First-principles data

At the r2SCAN level, Pb at the Σ5 symmetric tilt grain boundary on the (310) plane with [001] tilt axis in fcc Cu (solute swapped for a Cu atom 1.6 Å from the plane of the boundary, one per 0.81 nm² of boundary area) (remark: this method missed its lab check) shows a segregation energy from a substitutional site in bulk Cu (negative if bound) of -0.58 eV.